First-principles data

Ti(CH3)I3 adsorbed on Al-terminated γ-TiAl(110) | optB88-vdW//rev-vdW-DF2 (remark: the same calculation in rev-vdW-DF2 missed its lab check) | formation energy relative to Ti(s), CH4(g), HI(g) and H2(g) -5.31 eV
α-cristobalite SiO2(101) with 4.9 NH2 per nm², band of the umbrella of CH3 bonded to Si (3 modes per cell) at the reacting site after the step N-H* + SiMe3(NMe2) → N-SiMe3* + HNMe2, 1.6 nm² cell | rev-vdW-DF2 (remark: not checked against measurements; one of several forms of this termination; the product may have lower forms) | out-of-plane IR intensity per cell 22 km/mol
indium zinc oxide (amorphous, 5 In per 1 Zn), O atom (bonded to 3 In and 1 Zn; 3.48 Å from the defect) at interstitial H (charge -1; as H on metal; nearest metals Zn at 1.6 Å, In at 1.9 Å, In at 2.9 Å, Zn at 3.1 Å and In at 3.5 Å) | HSE06 on r2SCAN geometries (remark: such values missed their lab check; a learned potential made the glass; usually not the lowest form at this charge) | ¹⁷O C_Q -3.26 MHz
a-Al2O3 slab with 7.2 surface OH per nm², reaction [C4H9O3P]H* + MoO2Cl2 → [C4H9O3P]MoOCl2(OH)* at a full inhibitor layer of butylphosphonic acid (bound by BuPO3H2 + OH* → PC4H10O3* + H2O; 5.4 per nm²), cell footprint 1.11 nm², gas pressure set to 10 Pa | transition-state theory on ωB97M-V//r2SCAN+rVV10 (remark: not checked against measurements; an unconfirmed saddle; one patch of a glass that a learned potential made; the product can fall back, so it assumes a further step that takes 1 s; the reference layer relaxed to a lower form; the slab has a lower form; with estimated vibrations) | log10(r_net / s⁻¹) per site at 250 °C, competing reactions neglected -14.1 | log10(r_net / s⁻¹) per site at 400 °C, competing reactions neglected -14.0 | log10(r_net / s⁻¹) per site at 550 °C, competing reactions neglected -13.9
hexagonal PbPt, r2SCAN lattice parameters and atomic positions | r2SCAN + Boltzmann transport with a constant relaxation time (remark: this method missed its lab check on Hall coefficients for a constant mean free path; the mean Hall coefficient's sign depends on the scattering that is assumed) | ordinary low-field Hall coefficient RH for B ∥ a at 295 K (negative for electrons) 0.111 ×10⁻¹⁰ m³/C | ordinary Hall resistivity per unit field ρH/B at 295 K for weak B along c (negative for electron-like conduction) 0.058 ×10⁻¹⁰ m³/C | direction-averaged ordinary low-field Hall coefficient RH at 295 K (negative for electrons) 0.093 ×10⁻¹⁰ m³/C
amorphous InGaZnO4 with a low mass density of 5.53 g cm⁻³, Ga atom (bonded to 4 O at 1.82 to 1.91 Å), sample 2, generated by quenching, no defect introduced | r²SCAN (remark: such values missed their lab check; a learned potential made the glass) | ⁷¹Ga NMR quadrupolar coupling parameter C_Q -16.6 MHz | EFG asymmetry parameter η 0.49
gaseous SeCl(SMe)⁻, doublet, anion of: chloro(methanethiolato)selenium | ωB97X-D3(BJ) | Hirshfeld charge of the selenium atom -0.19 e | Hirshfeld charge of the chlorine atom -0.63 e | Hirshfeld charge on the methanethiolato ligand -0.18 e | Hirshfeld ρs(Se) 0.65 | Hirshfeld ρs(Cl) 0.24 | Hirshfeld spin population on the methanethiolato ligand 0.12
gas-phase protolysis RhCp(CO)2 + CH3OH → Rh(CH3O)(CO)2 + CpH | transition-state theory with Eckart tunneling on ωB97M-V//ωB97X-D3(BJ) (remark: this method missed its lab check on rates) | base-10 logarithm of the high-pressure-limit probability of reaction per collision at 100 °C -23.9 | base-10 logarithm of the high-pressure-limit probability of reaction per collision at 200 °C -18.7 | base-10 logarithm of the high-pressure-limit probability of reaction per collision at 300 °C -15.6 | base-10 logarithm of the high-pressure-limit probability of reaction per collision at 400 °C -13.9